Simulation summary

At the r²SCAN+rVV10 level, the cerium molybdenum nitride Ce2MoN3 [Immm] shows a volume per atom of 14.1 Å^3/atom.
At the r2SCAN level, RbPb2F5 [I4/mcm] shows a volume per atom of 19.1 Å^3/atom.
At the r2SCAN level, intermetallic Ca2PdTl [Fm-3m] shows a volume per atom of 24.9 Å^3/atom.
According to r2SCAN, the platinum boride Pt3B [C2/m] has a volume per atom of 13.8 Å^3/atom.